Computed values

Q: What does DFT (r2SCAN) give for Ti4SiP (space group #124)?
A: The average Bader charge of Ti is 0.83 e, the average Bader charge of Si is -1.67 e and the average Bader charge of P is -1.66 e.

Q: What does DFT (r2SCAN) give for Ba8RhPt2Ag intermetallic (space group #10)?
A: The average Bader charge of Ba is 0.91 e, the average Bader charge of Rh is -2.00 e, the average Bader charge of Pt is -1.89 e and the average Bader charge of Ag is -1.49 e.

Task: estimate the r2SCAN+rVV10 result for Sr4BiNTe (space group Cmcm).
Answer: average Bader charge of Sr 1.39 e, average Bader charge of Bi -2.01 e, average Bader charge of N -2.01 e and average Bader charge of Te -1.55 e

Q: What does r2SCAN+U give for Cs4Pb3PuBr12 (space group C2/m)?
A: The average Bader charge of Cs is 0.88 e, the average Bader charge of Pb is 1.19 e, the average Bader charge of Pu is 1.54 e and the average Bader charge of Br is -0.72 e.

Q: What does DFT (r2SCAN) give for MoPd2Au2 (space group P-3m1)?
A: The average Bader charge of Mo is 0.58 e, the average Bader charge of Pd is -0.23 e and the average Bader charge of Au is -0.07 e.

Q: What does r2SCAN+U give for magnesium nickel oxide (MgNi2O3) (space group #164)?
A: The average Bader charge of Mg is 1.75 e, the average Bader charge of Ni is 1.29 e and the average Bader charge of O is -1.44 e.

Task: estimate the r2SCAN+rVV10 result for C8H3Cl2FN2 (space group #14).
Answer: average Bader charge of C 0.40 e, average Bader charge of H 0.12 e, average Bader charge of N -1.26 e, average Bader charge of Cl -0.18 e and average Bader charge of F -0.69 e

Q: What does r2SCAN+rVV10 give for Cs3TmBi2S6 (space group C2/m)?
A: The average Bader charge of Cs is 0.79 e, the average Bader charge of Tm is 1.99 e, the average Bader charge of Bi is 1.39 e and the average Bader charge of S is -1.19 e.